First-principles data

compound, theory, remark, helper TS energy on nitride [eV], co-reactant-assisted TS energy on oxide [eV]
"HF with added CF₃CO₂H (3000 Pa, 240 °C)", B3LYP-D3(BJ), "the pressure is the additive's, beside 1,000 Pa of HF", -0.46, 0.26